formula, symmetry, case, functional, remark, result
Sc2PBi, R-3m, "Zr substituting for Sc, 1 in 14", r2SCAN, -, DOS near EF (about ±0.4 eV) 0.363 states/eV per atom
YSc4, "C2/m, No. 12", "neutral vacant scandium site (VSc), Y-rich limit, 30-atom supercell", r2SCAN, -, formation energy E_f 1.70 eV
Ba2Mg2SiGe, Pmc21, -, MACE-MPA-0 (machine-learned potential), -, V/N 28.6 Å^3/atom
CaNbO3 (11-20), "R3c, No. 161", 5.6 Å thin film, BEEF-vdW, doubtful: it includes the strain energy of another functional's geometry, γ_surf 1.11 J m-2
YRu2GeSi, "I4mm, No. 107", -, PBEsol, without LO-TO splitting, top zone-centre optical mode 402 cm⁻¹
CdSnPAs, P1, "neutral P vacancy, 32-atom cell", revPBE0, "doubtful: a hybrid seldom loses a moment, so this one has probably kept a false state from its start", calculated max. energy gap near EF 0.442 eV; calculated HOMO-LUMO energy gap ΔEHL 0.000 eV; net spin magnetization integrated over the cell 0.000 Bohr magnetons; maximum local spin moment 0.000 Bohr magnetons
MgCd6Se3Te4, R3m, "Bi substituting for Cd (site 5 of 6), 1 in 18", HSE12s, -, calculated max. energy gap near EF 0.528 eV; calculated HOMO-LUMO energy gap ΔEHL 0.406 eV; net spin magnetization integrated over the cell 1 Bohr magnetons; maximum local spin moment 0.392 Bohr magnetons
ordered Sn0.375Ge0.375Si0.25, "Pm, No. 6", "substitutional indium impurity at the tin site (InSn) (next to 1 Ge, 1 Si and 2 Sn), substitution level 1/12", LDA, -, calculated HOMO-LUMO energy gap ΔEHL 0.000 eV